[PET-OMat-S (machine-learned potential)] Hf₂Nb₂C₃ [C2/m]: cell volume per atom = 14 Å³ per atom
[DFT-PBEsol] Pd4Cu3Sn2 [C2/m]: cell volume per atom = 15 Å³ per atom